PBEsol (partly with r²SCAN force constants) + T-matrix and Boltzmann transport gives Nb on Zn's site in wurtzite ZnO (P63mc) (charge +3, no free-carrier scattering, 1e20 defects/cm³) (remark: the same calculation in r2SCAN missed its lab check on dopants that give free carriers; the defect's scattering is probably a little low; the change in the bonds probably reaches beyond the atoms calculated) a mean phonon-defect scattering rate at 1.5 THz (force-constant perturbation only) of 13 ns⁻¹, a mean phonon-defect scattering rate at 2 THz (force-constant perturbation only) of 51 ns⁻¹, a mean phonon-defect scattering rate at 3 THz (force-constant perturbation only) of 100 ns⁻¹ and a mean phonon-defect scattering rate at 4 THz (force-constant perturbation only) of 94 ns⁻¹. HSE06 (partly with r²SCAN force constants) + T-matrix and Boltzmann transport predicts that P on As's site in zinc-blende AlAs (F-43m) (neutral, 1e20 defects/cm³) (remark: the same calculation in r2SCAN missed its lab check) has a mean phonon-defect scattering rate at 0.5 THz (force-constant perturbation only) of 0.00020 ns⁻¹, a mean phonon-defect scattering rate at 1 THz (force-constant perturbation only) of 0.0037 ns⁻¹, a mean phonon-defect scattering rate at 1.5 THz (force-constant perturbation only) of 0.028 ns⁻¹, a mean phonon-defect scattering rate at 2 THz (force-constant perturbation only) of 0.15 ns⁻¹, a mean phonon-defect scattering rate at 3 THz (force-constant perturbation only) of 2.9 ns⁻¹ and a mean phonon-defect scattering rate at 4 THz (force-constant perturbation only) of 4.0 ns⁻¹. PBEsol (partly with r²SCAN force constants) + T-matrix and Boltzmann transport predicts that a Cl-on-P substitution (Cl_P) in zinc-blende gallium phosphide (F-43m) (N_defect = 1e20 cm^-3, charge state +2, free-carrier scattering omitted) (remark: the same calculation in r2SCAN missed its lab check on dopants that give free carriers; the defect's scattering is probably a little low) has a mean phonon-defect scattering rate at 0.5 THz (force-constant perturbation only) of 0.031 ns⁻¹, a mean phonon-defect scattering rate at 1 THz (force-constant perturbation only) of 0.63 ns⁻¹, a mean phonon-defect scattering rate at 1.5 THz (force-constant perturbation only) of 5.6 ns⁻¹, a mean phonon-defect scattering rate at 2 THz (force-constant perturbation only) of 54 ns⁻¹ and a mean phonon-defect scattering rate at 3 THz (force-constant perturbation only) of 52 ns⁻¹. HSE06 (partly with r²SCAN force constants) + T-matrix and Boltzmann transport gives a F-on-C substitution (F_C) in 4H-silicon carbide (P63mc) (4H polytype, hexagonal (h) C site, neutral, 1 unpaired electron, F relaxed off the site, 1e20 defects/cm³) (remark: the same calculation in r2SCAN missed its lab check; leaves out scattering by the defect's spin or reorientation; from a small supercell, whose images affect the defect strongly; rough, as a distortion around the defect is nearly unstable) a mean phonon-defect scattering rate at 2 THz (force-constant perturbation only) of 0.95 ns⁻¹, a mean phonon-defect scattering rate at 3 THz (force-constant perturbation only) of 7.7 ns⁻¹, a mean phonon-defect scattering rate at 4 THz (force-constant perturbation only) of 76 ns⁻¹, a mean phonon-defect scattering rate at 6 THz (force-constant perturbation only) of 170 ns⁻¹, a mean phonon-defect scattering rate at 8 THz (force-constant perturbation only) of 150 ns⁻¹ and a mean phonon-defect scattering rate at 12 THz (force-constant perturbation only) of 110 ns⁻¹. HSE06 (partly with r²SCAN force constants) + T-matrix and Boltzmann transport gives Sn on Si's site in diamond cubic Si (Fd-3m) (neutral, 1e20 defects/cm³) (remark: the same calculation in r2SCAN missed its lab check) a mean phonon-defect scattering rate at 1 THz (force-constant perturbation only) of 0.0060 ns⁻¹, a mean phonon-defect scattering rate at 1.5 THz (force-constant perturbation only) of 0.032 ns⁻¹, a mean phonon-defect scattering rate at 2 THz (force-constant perturbation only) of 0.12 ns⁻¹, a mean phonon-defect scattering rate at 3 THz (force-constant perturbation only) of 1.6 ns⁻¹, a mean phonon-defect scattering rate at 4 THz (force-constant perturbation only) of 24 ns⁻¹ and a mean phonon-defect scattering rate at 6 THz (force-constant perturbation only) of 20 ns⁻¹. HSE06 (partly with r²SCAN force constants) + T-matrix and Boltzmann transport gives the H interstitial (H_i) in β-silicon nitride (N_defect = 1e20 cm^-3, charge state +1, free-carrier scattering omitted) (remark: the same calculation in r2SCAN missed its lab check on dopants that give free carriers; the defect's scattering is probably a little low; this method makes the pure crystal's conductivity far too high) a mean phonon-defect scattering rate at 2 THz (force-constant perturbation only) of 0.071 ns⁻¹, a mean phonon-defect scattering rate at 3 THz (force-constant perturbation only) of 0.45 ns⁻¹, a mean phonon-defect scattering rate at 4 THz (force-constant perturbation only) of 1.4 ns⁻¹, a mean phonon-defect scattering rate at 6 THz (force-constant perturbation only) of 8.8 ns⁻¹, a mean phonon-defect scattering rate at 8 THz (force-constant perturbation only) of 15 ns⁻¹ and a mean phonon-defect scattering rate at 12 THz (force-constant perturbation only) of 35 ns⁻¹. PBEsol (partly with r²SCAN force constants) + T-matrix and Boltzmann transport gives a P-on-Ga substitution (P_Ga) in beta-gallium oxide (C2/m) (tetrahedrally coordinated Ga site, charge state +2, free-carrier scattering neglected, defect concentration 1 × 10²⁰ cm⁻³) (remark: the same calculation in r2SCAN missed its lab check on dopants that give free carriers; the defect's scattering is probably a little low; the longest shear waves are probably too slow) a mean phonon-defect scattering rate at 1 THz (force-constant perturbation only) of 0.50 ns⁻¹. r²SCAN + T-matrix and Boltzmann transport gives Be on B's site in zinc-blende BP (F-43m) (charge -1, no free-carrier scattering, 1e20 defects/cm³) (remark: this method missed its lab check on dopants that give free carriers) a mean phonon-defect scattering rate at 1.5 THz (force-constant perturbation only) of 0.014 ns⁻¹, a mean phonon-defect scattering rate at 2 THz (force-constant perturbation only) of 0.044 ns⁻¹, a mean phonon-defect scattering rate at 3 THz (force-constant perturbation only) of 0.23 ns⁻¹, a mean phonon-defect scattering rate at 4 THz (force-constant perturbation only) of 0.83 ns⁻¹, a mean phonon-defect scattering rate at 6 THz (force-constant perturbation only) of 7.8 ns⁻¹ and a mean phonon-defect scattering rate at 8 THz (force-constant perturbation only) of 48 ns⁻¹. PBEsol (partly with r²SCAN force constants) + T-matrix and Boltzmann transport gives a W-on-B substitution (W_B) in c-boron nitride (neutral charge state, 1 unpaired electron, defect concentration 1 × 10²⁰ cm⁻³) (remark: the same calculation in r2SCAN missed its lab check; leaves out scattering by the defect's spin or reorientation; from a small supercell, whose images affect the defect strongly; the force constants are rough; sensitive to a small gap between the defect's levels) a mean phonon-defect scattering rate at 3 THz (force-constant perturbation only) of 0.56 ns⁻¹, a mean phonon-defect scattering rate at 4 THz (force-constant perturbation only) of 2.0 ns⁻¹, a mean phonon-defect scattering rate at 6 THz (force-constant perturbation only) of 17 ns⁻¹, a mean phonon-defect scattering rate at 8 THz (force-constant perturbation only) of 140 ns⁻¹, a mean phonon-defect scattering rate at 12 THz (force-constant perturbation only) of 200 ns⁻¹ and a mean phonon-defect scattering rate at 16 THz (force-constant perturbation only) of 160 ns⁻¹. HSE06 (partly with r²SCAN force constants) + T-matrix and Boltzmann transport predicts that Zn on Si's site in zinc-blende GeSi (F-43m) (ordered model, charge -2, no free-carrier scattering, 1e20 defects/cm³) (remark: the same calculation in r2SCAN missed its lab check on dopants that give free carriers; the real, disordered material conducts heat much less well) has a mean phonon-defect scattering rate at 0.5 THz (force-constant perturbation only) of 0.0092 ns⁻¹, a mean phonon-defect scattering rate at 1 THz (force-constant perturbation only) of 0.15 ns⁻¹, a mean phonon-defect scattering rate at 1.5 THz (force-constant perturbation only) of 0.94 ns⁻¹, a mean phonon-defect scattering rate at 2 THz (force-constant perturbation only) of 5.1 ns⁻¹, a mean phonon-defect scattering rate at 3 THz (force-constant perturbation only) of 90 ns⁻¹ and a mean phonon-defect scattering rate at 4 THz (force-constant perturbation only) of 47 ns⁻¹. HSE06 (partly with r²SCAN force constants) + T-matrix and Boltzmann transport gives F on N's site in wurtzite GaN (P63mc) (charge +2, no free-carrier scattering, 1e20 defects/cm³) (remark: the same calculation in r2SCAN missed its lab check on dopants that give free carriers; the defect's scattering is probably a little low) a mean phonon-defect scattering rate at 1 THz (force-constant perturbation only) of 0.056 ns⁻¹, a mean phonon-defect scattering rate at 1.5 THz (force-constant perturbation only) of 0.35 ns⁻¹, a mean phonon-defect scattering rate at 2 THz (force-constant perturbation only) of 1.6 ns⁻¹, a mean phonon-defect scattering rate at 3 THz (force-constant perturbation only) of 75 ns⁻¹, a mean phonon-defect scattering rate at 4 THz (force-constant perturbation only) of 84 ns⁻¹ and a mean phonon-defect scattering rate at 6 THz (force-constant perturbation only) of 66 ns⁻¹. PBEsol (partly with r²SCAN force constants) + T-matrix and Boltzmann transport predicts that the Mg interstitial (Mg_i) in carbon (Fd-3m) (with 1 × 10²⁰ cm⁻³ of charge-neutral defects) (remark: the same calculation in r2SCAN missed its lab check; from a small supercell, whose images affect the defect strongly) has a mean phonon-defect scattering rate at 4 THz (force-constant perturbation only) of 1.9 ns⁻¹, a mean phonon-defect scattering rate at 6 THz (force-constant perturbation only) of 13 ns⁻¹, a mean phonon-defect scattering rate at 8 THz (force-constant perturbation only) of 66 ns⁻¹, a mean phonon-defect scattering rate at 12 THz (force-constant perturbation only) of 270 ns⁻¹, a mean phonon-defect scattering rate at 16 THz (force-constant perturbation only) of 250 ns⁻¹ and a mean phonon-defect scattering rate at 24 THz (force-constant perturbation only) of 210 ns⁻¹. PBEsol (partly with r²SCAN force constants) + T-matrix and Boltzmann transport gives a N-on-O substitution (N_O) in α-alumina (N_defect = 1e20 cm^-3, charge state -1, free-carrier scattering omitted) (remark: the same calculation in r2SCAN missed its lab check on dopants that give free carriers; the defect's scattering is probably a little low) a mean phonon-defect scattering rate at 2 THz (force-constant perturbation only) of 0.025 ns⁻¹, a mean phonon-defect scattering rate at 3 THz (force-constant perturbation only) of 0.14 ns⁻¹, a mean phonon-defect scattering rate at 4 THz (force-constant perturbation only) of 0.60 ns⁻¹, a mean phonon-defect scattering rate at 6 THz (force-constant perturbation only) of 7.3 ns⁻¹, a mean phonon-defect scattering rate at 8 THz (force-constant perturbation only) of 29 ns⁻¹ and a mean phonon-defect scattering rate at 12 THz (force-constant perturbation only) of 72 ns⁻¹. HSE06 (partly with r²SCAN force constants) + T-matrix and Boltzmann transport gives a N-on-O substitution (N_O) in bixbyite indium oxide (defect charge +3, 2S = 2, N in a relaxed off-centre position, n_def = 1×10²⁰ cm⁻³, phonon-carrier scattering not included) (remark: the same calculation in r2SCAN missed its lab check on dopants that give free carriers; the defect's scattering is probably a little low; leaves out scattering by the defect's spin or reorientation; rough, as an atom is too loosely held to be harmonic) a mean phonon-defect scattering rate at 0.5 THz (force-constant perturbation only) of 0.56 ns⁻¹, a mean phonon-defect scattering rate at 1 THz (force-constant perturbation only) of 17 ns⁻¹, a mean phonon-defect scattering rate at 1.5 THz (force-constant perturbation only) of 150 ns⁻¹, a mean phonon-defect scattering rate at 2 THz (force-constant perturbation only) of 75 ns⁻¹, a mean phonon-defect scattering rate at 3 THz (force-constant perturbation only) of 110 ns⁻¹ and a mean phonon-defect scattering rate at 4 THz (force-constant perturbation only) of 110 ns⁻¹. HSE06 (partly with r²SCAN force constants) + T-matrix and Boltzmann transport predicts that an Au-on-Al substitution (Au_Al) in w-aluminum nitride (defect conc. 1E20/cm3, q = +1, 3 unpaired e⁻, excl. free-carrier scattering) (remark: the same calculation in r2SCAN missed its lab check on dopants that give free carriers; the defect's scattering is probably a little low; leaves out scattering by the defect's spin or reorientation; from a small supercell, whose images affect the defect strongly) has a mean phonon-defect scattering rate at 2 THz (force-constant perturbation only) of 0.40 ns⁻¹, a mean phonon-defect scattering rate at 3 THz (force-constant perturbation only) of 2.5 ns⁻¹, a mean phonon-defect scattering rate at 4 THz (force-constant perturbation only) of 11 ns⁻¹, a mean phonon-defect scattering rate at 6 THz (force-constant perturbation only) of 190 ns⁻¹, a mean phonon-defect scattering rate at 8 THz (force-constant perturbation only) of 100 ns⁻¹ and a mean phonon-defect scattering rate at 12 THz (force-constant perturbation only) of 99 ns⁻¹. HSE06 (partly with r²SCAN force constants) + T-matrix and Boltzmann transport gives Sn on Zr's site in monoclinic ZrO2 (P21/c) (neutral, 1e20 defects/cm³) (remark: the same calculation in r2SCAN missed its lab check; the host's anharmonic force constants fit less well than usual) a mean phonon-defect scattering rate at 1.5 THz (force-constant perturbation only) of 1.5 ns⁻¹, a mean phonon-defect scattering rate at 2 THz (force-constant perturbation only) of 5.6 ns⁻¹, a mean phonon-defect scattering rate at 3 THz (force-constant perturbation only) of 46 ns⁻¹, a mean phonon-defect scattering rate at 4 THz (force-constant perturbation only) of 34 ns⁻¹, a mean phonon-defect scattering rate at 6 THz (force-constant perturbation only) of 20 ns⁻¹ and a mean phonon-defect scattering rate at 8 THz (force-constant perturbation only) of 33 ns⁻¹.